First-principles data

We ran r2SCAN on LaHfSn3 [P63/mmc] and found that its Bader partial charge averaged over La sites is 1.52 e, its Bader partial charge averaged over Hf sites is 1.13 e and its Bader partial charge averaged over Sn sites is -0.88 e.